amorphous Co63Cr20Zr17 by DFT (r2SCAN) (remark: a learned potential made the glass) => mean coordination by solid-angle shells 12.315, mean bond length by solid-angle shells 2.66 Å
amorphous Co₀.₅₇B₀.₃₁Sc₀.₁₂ by DFT (r2SCAN) (remark: a learned potential made the glass; the density missed its lab check) => mean coordination by solid-angle shells 11.635, mean bond length by solid-angle shells 2.422 Å